formula, space group, case, method, r²SCAN bandgap before the G₀W₀ correction [eV]
lepidocrocite (FeHO₂), Cmc2₁, -, DFT (r²SCAN), 1.31
inverse spinel Mn₂NiO₄, Imma, start: r²SCAN, DFT (r²SCAN), 0.48
alpha-MnO₂, -, start: r²SCAN, DFT (r²SCAN), 1.42
FeO₄Os, P2₁/c, start: r²SCAN, DFT (r²SCAN), 0.20
ilmenite-type NiMnO3, R-3, start: r²SCAN, DFT (r²SCAN), 1.73
MnAs2O6, P-31m, -, DFT (r²SCAN), 2.15
F₆FeRb₃, Fm3̄m, -, DFT (r²SCAN), 2.74
CoMnO₃, R3̄, start: r²SCAN, DFT (r²SCAN), 0.68
CdMn₃O₄, R3̄m, start: r²SCAN, DFT (r²SCAN), 0.39
FeO₄P, C222₁, start: r²SCAN, DFT (r²SCAN), 2.47
F₄VZn, I4₁md, start: r²SCAN, DFT (r²SCAN), 0.90
KZnCrO3, R3m, start: r²SCAN, DFT (r²SCAN), 2.52
monoclinic NaNiO₂, -, start: r²SCAN, DFT (r²SCAN), 0.49
B1 MnO, -, -, DFT (r²SCAN), 1.64
CrVO3, R3c, start: r²SCAN, DFT (r²SCAN), 0.90
O₄SbV, I4₁md, start: r²SCAN, DFT (r²SCAN), 0.17